Calculated properties

YIn$_3$Ir$_4$O$_{14}$ (R$\bar{3}$m, rhombohedral) by PBEsol -> energy of mixing ΔE$_{mix}$ (reference states: Y$_2$Ir$_2$O$_7$ and In$_2$Ir$_2$O$_7$, both in space group Fd$\bar{3}$m) -3.000 meV per atom, ν$_H$ 0.303, longitudinal sound speed in the polycrystalline material 5.897 km/s, polycrystalline shear wave velocity 3.135 km/s, θ$_D$ from the mean sound velocity 462.7 K